{"compound": "Cu3Au-type VPt₃", "system": "Ta replacing Pt (Ta_Pt), on 1 of 24 sublattice sites", "method": "DFT (PBEsol)", "substitution energy [eV]": -0.32}
{"compound": "Bi2S3O12", "space_group": "C2/c", "system": "Zn substituting for Bi, 1 in 4", "method": "PBEsol+D3", "remark": "doubtful: it includes the strain energy of another functional's geometry", "substitution energy [eV]": 2.63}
{"compound": "Y3Ag3Ga8", "space_group": "C2/m", "system": "Lu substituting for Y (17-fold site), 1 in 6", "method": "AM05", "remark": "doubtful: it includes the strain energy of another functional's geometry", "substitution energy [eV]": 0.36}
{"compound": "ordered Hf₁.₂₅Zr₀.₂₅Ti₀.₅N", "space_group": "P1, triclinic", "system": "B replacing N (B_N) (next to 3 Hf, 2 Ti and 1 Zr), on 1 of 12 sublattice sites", "method": "HSE06 hybrid DFT", "substitution energy [eV]": 2.26}
{"compound": "Mg2 Te7 Zn5", "space_group": "Imm2, orthorhombic", "system": "Cu replacing Zn (Cu_Zn) (site 2 of 3), on 1 of 10 sublattice sites", "method": "DFT (PBEsol)", "substitution energy [eV]": 1.21}
{"compound": "Sr2Au3Ga4Bi", "space_group": "C222", "system": "Cd substituting for Au (5-fold site), 1 in 9", "method": "HSE06 hybrid DFT", "substitution energy [eV]": 1.00}
{"compound": "Nb3Si2", "space_group": "P4/mbm", "system": "Cd substituting for Nb (4-fold site), 1 in 18", "method": "DFT (PBEsol)", "substitution energy [eV]": 1.33}
{"compound": "magnesium boronitride (Mg₃BN₃)", "space_group": "P4/mmm, tetragonal", "system": "Ga replacing B (Ga_B), on 1 of 8 sublattice sites", "method": "r2SCAN meta-GGA", "substitution energy [eV]": 3.39}
{"compound": "Cl6 Mn1 Na2 Pb1", "space_group": "R3, rhombohedral", "system": "Br replacing Cl (Br_Cl) (site 1 of 2), on 1 of 24 sublattice sites", "method": "DFT (PBEsol)", "substitution energy [eV]": 0.32}
{"compound": "Ga1 Ir3 Y2", "space_group": "P6₃/mmc, hexagonal", "system": "Si replacing Ga (Si_Ga), on 1 of 6 sublattice sites", "method": "HSE06 hybrid DFT", "substitution energy [eV]": -0.83}
{"compound": "ordered Zr₀.₅Ti₀.₅Se₂", "space_group": "P2/m, monoclinic", "system": "Ga replacing Ti (Ga_Ti), on 1 of 4 sublattice sites", "method": "r²SCAN+rVV10", "substitution energy [eV]": 3.31}
{"compound": "B20 PtAl", "space_group": "P2₁3, cubic", "system": "Cr replacing Al (Cr_Al), on 1 of 16 sublattice sites", "method": "r2SCAN meta-GGA", "substitution energy [eV]": 2.00}
{"compound": "La4 O12 Ti3", "space_group": "R-3, rhombohedral", "system": "Ta replacing Ti (Ta_Ti) (site 2 of 2), on 1 of 6 sublattice sites", "method": "PET-OMat-S (machine-learned potential)", "substitution energy [eV]": 0.48}
{"compound": "La2Au3GaAl4", "space_group": "C222", "system": "Ba substituting for La, 1 in 6", "method": "DFT (PBEsol)", "substitution energy [eV]": 1.07}
{"compound": "Ge1 O6 Pd2", "system": "As replacing O (As_O) (next to 2 Ge and 1 Pd) in a sheet, on 1 of 30 sublattice sites", "method": "SCAN+rVV10", "remark": "doubtful: it includes the strain energy of another functional's geometry", "substitution energy [eV]": 3.69}
{"compound": "Bi2 O2 Sr5", "space_group": "P4/mmm, tetragonal", "system": "F replacing O (F_O), on 1 of 8 sublattice sites", "method": "HSE06 hybrid DFT", "remark": "doubtful: it includes the strain energy of another functional's geometry", "substitution energy [eV]": -0.17}